Simulation summary

## Si2CO6 in C2
GW (G0W0 from PBE) results
calculated band gap E_g: 9.4 eV

## monoclinic SnSi₃O₈ in C2/m
PBE results
calculated band gap E_g: 3.1 eV

## TaMoSe₄, sheet, -2.4% biaxial strain in its plane
PBEsol results
calculated band gap E_g: 0.0 eV

## trigonal In₄GaSc₃N₈ in P3m1
HSEsol results
calculated band gap E_g: 1.8 eV